[G0W0@ωB97X-D3(BJ)//ωB97X-D3(BJ)] gaseous Te(NH2)2, name: diamidotellurium (remark: not checked against measurements): binding energy of occupied level 2 (counted from the highest, with levels of like energy grouped) = 9.7 eV, binding energy of occupied level 3 (counted from the highest, with levels of like energy grouped) = 11.0 eV, binding energy of occupied level 4 (counted from the highest, with levels of like energy grouped) = 11.7 eV, binding energy of occupied level 5 (counted from the highest, with levels of like energy grouped) = 14.5 eV, binding energy of occupied level 6 (counted from the highest, with levels of like energy grouped) = 16.7 eV, binding energy of occupied level 7 (counted from the highest, with levels of like energy grouped) = 19.5 eV
[r2SCAN meta-GGA] amorphous indium-zinc oxide (2:1 In:Zn), In atom (bonded to 6 O; 3.66 Å from the defect) at interstitial H (charge -1; as H on metal; nearest metals Zn at 1.6 Å, Zn at 2.2 Å, Zn at 2.7 Å, In at 2.8 Å and Zn at 3.0 Å) (remark: such values missed their lab check, which had only other elements; a learned potential made the glass; usually not the lowest form at this charge; includes a lasting rearrangement of the glass): quadrupole coupling C_Q of ¹¹⁵In = 163 MHz, field-gradient asymmetry η = 0.54